Calculated properties

- BaTb2NiO5 in Immm, #71: r²SCAN+U total mag. moment w/o 4f contribution 0.00 μB per formula unit
- RbIF8 in P4/nmm, #129: r2SCAN mean Bader effective charge QB of Rb 0.95 e, mean Bader effective charge QB of I 4.02 e, mean Bader effective charge QB of F -0.62 e
- YPt2Sn in P21/m, #11: r2SCAN reflectivity for light of wavelength 450 nm 51 %, reflectivity for light of wavelength 550 nm 55 %, reflectivity for light of wavelength 633 nm 55 %, reflectivity for light of wavelength 650 nm 55 %
- SrGe2B2O8 in Pnma, #62: r2SCAN magnitude of the Ge quadrupole coupling constant 12.4 MHz, highest zero-field quadrupole resonance frequency of the Ge nuclei 1.93 MHz, electric field gradient (EFG) Vzz at boron nuclei -0.43 ×10²¹ V/m², η of the EFG at B 0.70, magnitude of the B quadrupole coupling constant 0.418 MHz, highest zero-field quadrupole resonance frequency of the B nuclei 0.225 MHz
- CoTa4S8 in P63/mmc, #194: r2SCAN net magnetic moment μ 0.00 Bohr magnetons per atom
- HoPt2 in Fd-3m, #227: r2SCAN mean Bader effective charge QB of Ho 1.67 e, mean Bader effective charge QB of Pt -0.83 e
- SrSnGeO5 in C2/c: r²SCAN shifted to the HSE06 gap index of refraction at 589 nm along a principal axis tilted 6° from a 1.81, refractive index approximately perpendicular to (001) at a wavelength of 589 nm 1.83, index of refraction along b at a wavelength of 589 nm 1.85
- C7H16NPSi in P21/m, #11: r²SCAN+rVV10 shear modulus 5.0 GPa, elastic modulus (E) 12.4 GPa, ν 0.24, D_calc 1.13 g/cm^3, inverse volume compressibility 8.0 GPa, universal anisotropic index 0.99
- Ta2Nb4Mo in P-1, #2: r2SCAN L* (CIELAB colour) 79, a* (CIELAB colour) 1, b* 1, chroma in the CIE L*a*b* colour space 1
- In5Se5Br in Pmn21, #31: r²SCAN+rVV10 electron effective mass me* along the a direction 0.29 m_0, electron effective mass along [001] 0.44 m_0, electron effective mass along [010] 1.5 m_0
- LaCoIn2Te in P4/mmm, #123: r²SCAN+rVV10 imaginary dielectric function ε2 (interband only) at 0.5 eV 8.4, imaginary dielectric function ε2 (interband only) at 0.75 eV 6.3, imaginary dielectric function ε2 (interband only) at 1 eV 6.3, imaginary dielectric function ε2 (interband only) at 1.25 eV 8.0, imaginary dielectric function ε2 (interband only) at 1.5 eV 13, imaginary dielectric function ε2 (interband only) at 2 eV 13
- Ca5CdSe6 in C2/m, #12: r²SCAN+rVV10 calculated minimum direct band gap 2.57 eV
- BaIn2Sn2 in I4/mmm: r2SCAN formation enthalpy -0.45 eV/atom
- Rb2FeO4 in Pnma: r²SCAN+U mean Bader effective charge QB of Rb 0.89 e, mean Bader effective charge QB of Fe 1.86 e, mean Bader effective charge QB of O -0.91 e
- Sr2AgZn3Si4 in P-4m2, #115: r2SCAN imaginary dielectric function ε2 (interband only) at 3 eV 20, imaginary dielectric function ε2 (interband only) at 5 eV 6.6
- SrAg6Ge2 in P4/mmm, #123: r2SCAN reflectivity for light of wavelength 450 nm 59 %, reflectivity for light of wavelength 550 nm 59 %, reflectivity for light of wavelength 633 nm 60 %, reflectivity for light of wavelength 650 nm 60 %
- Mg2Zn in Pnma, #62: r2SCAN unscreened Drude plasma energy 6.67 eV, unscreened plasma energy (minimum over polarisation directions) 6.52 eV, lowest plasmon energy 11.61 eV, quasi-static Q_LSPR (−ε1/ε2) at 633 nm 1.6, opaque-surface solar absorptance α_sol 16 %, visible light transmittance of a 10 nm film 16 %
- MnPd9Al2 in P4/mmm, #123: r2SCAN number of electrons in occupied 3d states per Mn atom 5.4, EF-referenced center of mass of the occupied Mn 3d partial DOS -2.95 eV, number of electrons in occupied 4d states per Pd atom 9.3, EF-referenced center of mass of the occupied Pd 4d partial DOS -2.81 eV, number of electrons in occupied 3p states per Al atom 1.9, EF-referenced center of mass of the occupied Al 3p partial DOS -3.94 eV
- Ta2O3(TeO3)2 in P21/c: r²SCAN shifted to the HSE06 gap long-wavelength refractive index 2.05, ε∞ 4.21, real part of the complex refractive index at 589 nm 2.11, birefringence Δn at long wavelengths 0.024, birefringence at a wavelength of 589 nm 0.025, constringence 26
- Hf2Ni3Si4 in Cmce: r2SCAN calculated energy gap including spin-orbit interaction 0.00 eV
- CuAuTe4 in P2/c, #13: r²SCAN+rVV10 formation enthalpy -0.07 eV/atom
- Ba3In2(PO4)4 in P21/c: r2SCAN shear modulus 34.8 GPa, elastic modulus (E) 86.9 GPa, ν 0.25, D_calc 4.79 g/cm^3, inverse volume compressibility 51.9 GPa, universal anisotropic index 1.9
- Remeika phase Sm3Co4Sn13: r2SCAN number of electrons in occupied 5d states per Sm atom 2.3, EF-referenced center of mass of the occupied Sm 5d partial DOS -2.85 eV, number of electrons in occupied 3d states per Co atom 8.1, EF-referenced center of mass of the occupied Co 3d partial DOS -1.68 eV, number of electrons in occupied 5s states per Sn atom 1.5, EF-referenced center of mass of the occupied Sn 5s partial DOS -7.31 eV
- Mg2NiZn2 in Ibam, #72: r2SCAN formation enthalpy -0.11 eV/atom
- PdPtSb in P4/nmm, #129: r2SCAN density of states at the Fermi energy including spin-orbit interaction 0.67 per eV per atom
- Y4GeO8 in Pnma: r2SCAN stiffness matrix element C11 147 GPa, stiffness matrix element C12 94.1 GPa, stiffness matrix element C13 101 GPa, stiffness matrix element C22 233 GPa, stiffness matrix element C23 91.6 GPa, stiffness matrix element C33 283 GPa
- La2Pt4ZnAl3 in P-4m2, #115: r2SCAN (remark: elastically unstable) stiffness matrix element C11 134 GPa, stiffness matrix element C12 104 GPa, stiffness matrix element C13 117 GPa, stiffness matrix element C33 145 GPa, stiffness matrix element C44 34.6 GPa, stiffness matrix element C66 -12.4 GPa
- CsVOCl4 in C2: r²SCAN+rVV10 shear modulus 6.9 GPa, elastic modulus (E) 17.7 GPa, ν 0.29, D_calc 3.10 g/cm^3, inverse volume compressibility 13.6 GPa, universal anisotropic index 3.3
- tetragonal HgO: r2SCAN Hg-5d N(EF) per eV per Hg atom 0.089, O-2p N(EF) per eV per O atom 0.33
- AlCrCl6 in C2, #5: r²SCAN+U+rVV10 calculated minimum direct band gap 2.89 eV
- La2Cu4Zn3Al in P-4m2, #115: r2SCAN L* (CIELAB colour) 84, a* (CIELAB colour) 2, b* 5, chroma in the CIE L*a*b* colour space 6
- RhSbS in Pmn21, #31: HSE06 calculated minimum direct band gap 1.50 eV, calculated energy gap including spin-orbit interaction 0.53 eV, calculated minimum vertical band gap in the presence of SOC 1.41 eV